amorphous SiO2 surface with an OH density of 4.1 nm⁻², reaction [CH3O3S]* + HfCl4 → Cl* + [CH3O3S]HfCl3 at a full inhibitor layer of methanesulfonic acid (bound by MeSO3H + OH* → CH3SO3* + H2O; 3.4 per nm²), less one molecule per cell,, 1.45 nm² supercell
functional: HSE06-D3(BJ)//r2SCAN+rVV10
remark: not checked against measurements; an unconfirmed saddle; one patch of a glass that a learned potential made; the slab has a lower form
TS energy relative to separated reactants: -0.14 eV
activation barrier relative to the adsorbed state: 1.12 eV

amorphous indium-gallium oxide (1:2 In:Ga), Ga atom (with a share of the trapped electrons; neighbours O at 1.87, 1.89 and 1.93 Å; nearest metal In at 2.69 Å; 4.56 Å from the defect) at interstitial H (charge -1; as a hydroxyl; nearest metals Ga at 2.5 Å, In at 2.6 Å, Ga at 2.6 Å, In at 2.8 Å and Ga at 2.9 Å)
functional: HSE06 ΔSCF on r2SCAN geometries
remark: not checked against measurements; a learned potential made the glass; metals trap two of the electrons, and in HSE06 such forms are almost never as stable as charge +1; includes a lasting rearrangement of the glass; without the cell's charged background, about 0.2 eV higher per unit of positive charge
Ga 2p chemical shift in binding energy, referenced to the average of all Ga sites in the defect-free film: -0.27 eV

gaseous CoCpCl
functional: ωB97X-D3(BJ)
μ_tot: 3.73 D

AlClI(a) → AlI(a) + Cl(a) on the Al-terminated (110) face of Al3Ta
functional: optB88-vdW//rev-vdW-DF2
remark: the same calculation in rev-vdW-DF2 missed its lab check
E_a from the adsorbed reactant: 0.47 eV